Calculated properties

With HISS, we obtain for Br substituting for N in Co3N (P6322) (1 in 6) a density of states within about 0.4 eV of the Fermi level of 0.103 states/eV per atom, a spin polarisation near the Fermi level of 79.17 %, a net spin moment of the cell of 36 μB and a largest spin moment on one atom of 2.356 μB.
Calculations on a neutral Ni vacancy in Ni2Al9 (P21/c) (44-atom cell) with r²SCAN+rVV10 yield a density of states within about 0.4 eV of the Fermi level of 0.317 states/eV per atom.
With DFT-PBEsol, we obtain for Ti₃Cr₃CN₅ (P3m1, trigonal) (remark: not the ground state) a density of states within about 0.4 eV of the Fermi level of 0.632 states/eV per atom, a spin polarisation near the Fermi level of 31.90 % and a largest spin moment on one atom of 2.003 μB.
Calculations on LaRh6Si3Sb (P-6m2) with DFT-PBEsol yield a density of states within about 0.4 eV of the Fermi level of 0.412 states/eV per atom.
Calculations on Nb₄AsP₃ (Cm, monoclinic) with DFT-r2SCAN yield a density of states within about 0.4 eV of the Fermi level of 0.243 states/eV per atom.
With DFT (LDA), we obtain for Cl substituting for Se (Cl_Se) (site 1 of 4) in 4H-niobium diselenide (P6̄m2, hexagonal) (substituted fraction x = 1/24) a density of states within about 0.4 eV of the Fermi level of 0.738 states/eV per atom.
Calculations on TiTaSn₄ (I4/mcm, tetragonal) with r²SCAN+SOC yield a density of states within about 0.4 eV of the Fermi level of 0.574 states/eV per atom.
Calculations on Zr₂Pd₉Zn (P4/mmm, tetragonal) with DFT (LDA) yield a density of states within about 0.4 eV of the Fermi level of 0.503 states/eV per atom.
With DFT-r2SCAN, we obtain for ZrAl₈B₁₈ (C2/m, monoclinic) (two dopants in close proximity) a density of states within about 0.4 eV of the Fermi level of 0.127 states/eV per atom and an interaction energy of the pair (negative for attraction) of -0.217 eV.
Calculations on Zr2N2Te (P-3m1) with HISS yield a density of states within about 0.4 eV of the Fermi level of 0.056 states/eV per atom.
Calculations on a neutral missing Hf atom (V_Hf) (site 1 of 2) in Hf₃ZrCo₄ (R3̄m, rhombohedral) (supercell of 32 atoms) with DFT-r2SCAN yield a density of states within about 0.4 eV of the Fermi level of 0.425 states/eV per atom, a spin polarisation near the Fermi level of 58.96 %, a net spin moment of the cell of 12.99 μB and a largest spin moment on one atom of 1.416 μB.
With DFT (LDA), we obtain for Pt substituting for Ir (Pt_Ir) in Ti₂Ir₂Au (P4/mbm, tetragonal) (substituted fraction x = 1/12) a density of states within about 0.4 eV of the Fermi level of 0.635 states/eV per atom.